Calculated properties

Q: What does HSE06 give for tetragonal CaRhCoP2 in I-4m2 (pressure: 16 GPa)?
A: The density of states within about 0.2 eV of the Fermi level is 0.241 states/eV per atom, the spin polarisation near the Fermi level is 13.97 % and the largest spin moment on one atom is 1.125 μB.

Q: What does PBEsol give for hexagonal Fe9Pt in P-6m2 (constrained to the Ru9Pt lattice)?
A: The density of states within about 0.2 eV of the Fermi level is 1.448 states/eV per atom, the spin polarisation near the Fermi level is -74.88 % and the largest spin moment on one atom is 2.744 μB.

Q: What does HISS give for tetragonal Pd6SbTe2 in I4mm?
A: The density of states within about 0.2 eV of the Fermi level is 0.298 states/eV per atom.

Task: estimate the r2SCAN result for rhombohedral Hf5ZrSe3 in R3 (constrained to the Hf5ZrS3 lattice).
Answer: density of states within about 0.2 eV of the Fermi level 0.246 states/eV per atom, shear modulus (Hill average) 55.03 GPa, Young's modulus (Hill average) 148.8 GPa, elastic constant C11 213.9 GPa, elastic constant C12 126.4 GPa and elastic constant C13 139.4 GPa

Task: estimate the LDA result for ZrMnGe in I4/mmm (+1.5% uniaxial strain along [001]).
Answer: density of states within about 0.2 eV of the Fermi level 0.848 states/eV per atom, spin polarisation near the Fermi level 36.16 % and largest spin moment on one atom 1.373 μB

Task: estimate the rVV10 result for Ti3Mo in Immm.
Answer: density of states within about 0.2 eV of the Fermi level 1.340 states/eV per atom and mean Fermi velocity 2.661 10⁵ m/s

Q: What does AM05+SOC give for tetragonal Au2AgSn in P4/mmm?
A: The density of states within about 0.2 eV of the Fermi level is 0.285 states/eV per atom.

Q: What does vdW-DF3-opt1 give for trigonal NiSe2 (nickel diselenide) in P-3m1?
A: The density of states within about 0.2 eV of the Fermi level is 0.474 states/eV per atom and the mean Fermi velocity is 5.193 10⁵ m/s.

Task: estimate the GFN1-xTB (tight binding) result for Ge4Si3C in R3m (+1.5% biaxial strain in the (11-20) plane).
Answer: density of states within about 0.2 eV of the Fermi level 0.115 states/eV per atom, energy relative to the unstrained cell 2.804 meV/atom and mean in-plane stress, positive in tension 1.449 GPa

Task: estimate the LDA result for tetragonal CeIrAl4Sn2 in P4/mmm (remark: doubtful: the average over energy may be far from the value at the Fermi level itself, and can even change the other way).
Answer: density of states within about 0.2 eV of the Fermi level 1.516 states/eV per atom

Task: estimate the r2SCAN+SOC result for tetragonal Fr2CuCl5 in P4/mmm (remark: doubtful: the average over energy may be far from the value at the Fermi level itself, and can even change the other way).
Answer: density of states within about 0.2 eV of the Fermi level 0.362 states/eV per atom

Task: estimate the PBEsol result for Pt4In3Al in I4/mmm.
Answer: density of states within about 0.2 eV of the Fermi level 0.373 states/eV per atom

Q: What does vdW-DF give for orthorhombic Fe5Ir in Cmmm?
A: The density of states within about 0.2 eV of the Fermi level is 0.864 states/eV per atom, the spin polarisation near the Fermi level is 21.20 % and the largest spin moment on one atom is 2.518 μB.

Q: What does TM give for Fe3Au5CoNi in Pm?
A: The density of states within about 0.2 eV of the Fermi level is 0.718 states/eV per atom, the spin polarisation near the Fermi level is -64.71 % and the largest spin moment on one atom is 2.957 μB.

Q: What does BEEF-vdW give for orthorhombic Zr2TaNbGe2 in Immm (-2.4% (001) biaxial strain) (remark: doubtful: the average over energy may be far from the value at the Fermi level itself, and can even change the other way)?
A: The density of states within about 0.2 eV of the Fermi level is 0.454 states/eV per atom.

Task: estimate the WC result for Ti5Fe4Au in P4/mmm.
Answer: density of states within about 0.2 eV of the Fermi level 0.501 states/eV per atom

Task: estimate the r2SCAN result for rocksalt lanthanum monosulfide in Fm-3m.
Answer: density of states within about 0.2 eV of the Fermi level 0.563 states/eV per atom, shear modulus (Hill average) 42.39 GPa, Young's modulus (Hill average) 109.0 GPa, elastic constant C11 202.2 GPa, elastic constant C12 25.68 GPa and elastic constant C44 24.68 GPa

Task: estimate the r2SCAN result for tetragonal Hf4MnRh3 in P4/mmm (+0.8% strain applied along the [110] axis).
Answer: density of states within about 0.2 eV of the Fermi level 0.560 states/eV per atom, energy relative to the unstrained cell 0.619 meV/atom and uniaxial stress, positive in tension 1.446 GPa

Q: What does r2SCAN give for orthorhombic CrFeH in Pmma (+1.5% biaxial (100) strain at constant perpendicular cell length)?
A: The density of states within about 0.2 eV of the Fermi level is 0.753 states/eV per atom and the mean in-plane stress, positive in tension is 9.706 GPa.

Task: estimate the OFR2 result for HfTi2Ga4 in Immm.
Answer: density of states within about 0.2 eV of the Fermi level 0.477 states/eV per atom

Task: estimate the BLYP result for rhombohedral TaZrW2C3 in R3m.
Answer: density of states within about 0.2 eV of the Fermi level 0.444 states/eV per atom

Task: estimate the PBEsol result for gamma-iron disilicide (shear strain of +4.5% between the [110] and [001] directions).
Answer: density of states within about 0.2 eV of the Fermi level 0.846 states/eV per atom, mean Fermi velocity 4.057 10⁵ m/s, energy relative to the unstrained cell 2.983 meV/atom and shear stress 1.680 GPa

Task: estimate the AM05 result for Ti in Fd-3m.
Answer: density of states within about 0.2 eV of the Fermi level 1.231 states/eV per atom, spin polarisation near the Fermi level -33.78 % and largest spin moment on one atom 0.881 μB

Q: What does vdW-DF2 give for tetragonal MnRu2PtNi4 in P4/mmm?
A: The density of states within about 0.2 eV of the Fermi level is 1.458 states/eV per atom, the spin polarisation near the Fermi level is 14.45 % and the largest spin moment on one atom is 2.632 μB.

Task: estimate the PBEsol result for hexagonal TiPt2CoGe2 in P-6m2.
Answer: density of states within about 0.2 eV of the Fermi level 0.946 states/eV per atom, spin polarisation near the Fermi level -10.98 % and largest spin moment on one atom 0.518 μB

Task: estimate the r2SCAN result for Ag2TcFCl5 in I4mm (on the lattice of K2TcFCl5).
Answer: density of states within about 0.2 eV of the Fermi level 0.953 states/eV per atom

Q: What does HSE06 give for BaAu2Si in R3m?
A: The density of states within about 0.2 eV of the Fermi level is 0.398 states/eV per atom and the mean Fermi velocity is 6.377 10⁵ m/s.

Q: What does HSE06 give for Hf3Co in Cmcm?
A: The density of states within about 0.2 eV of the Fermi level is 0.877 states/eV per atom.

Task: estimate the rMS-RPBEl result for cubic Pt7Cu in Fm-3m.
Answer: density of states within about 0.2 eV of the Fermi level 1.174 states/eV per atom

Task: estimate the AM05 result for LaZn2 in Imma (+1.5% biaxial strain in the (010) plane).
Answer: density of states within about 0.2 eV of the Fermi level 0.830 states/eV per atom, energy relative to the unstrained cell 2.141 meV/atom and mean in-plane stress, positive in tension 1.174 GPa

Task: estimate the PBEsol result for Ta2B in I4/mcm (+1.5% uniaxial strain along [100]).
Answer: density of states within about 0.2 eV of the Fermi level 0.477 states/eV per atom, energy relative to the unstrained cell 4.294 meV/atom and uniaxial stress, positive in tension 6.643 GPa

Q: What does HSE12 give for MnPd8 in I4/mmm (-1% biaxial strain in the (110) plane)?
A: The density of states within about 0.2 eV of the Fermi level is 0.372 states/eV per atom, the spin polarisation near the Fermi level is -57.56 % and the largest spin moment on one atom is 4.467 μB.